* (1 1 1) perovskite SrBiO3 surface: r²SCAN (remark: perhaps lowered by a distortion) E_surf 0.68 J m⁻²
* Au12ZnIn3 [Pmm2], (001) surface: r²SCAN E_surf 0.67 J m⁻²
* C6O2N4F6 [P21/c], (30-2) surface: r2SCAN+rVV10 E_surf 0.12 J m⁻²
* Ni4Al3Si [Im-3m], (211) surface, no spin: r²SCAN E_surf 1.83 J m⁻²
* (1 1 0) Pd7In5 surface [C2/m]: r²SCAN E_surf 1.08 J m⁻²
* (0 0 1) Pd7Se2 surface [P2_1/c]: r2SCAN+rVV10 (remark: perhaps lowered by a distortion) E_surf 1.33 J m⁻²
* (1 1 -1) ordered Mg0.5Cd0.5Te0.25Se0.75 surface [C2]: r2SCAN+rVV10 E_surf 0.50 J m⁻²
* (10-11) CdIn4As4S surface [R3m]: r2SCAN+rVV10 E_surf 0.87 J m⁻²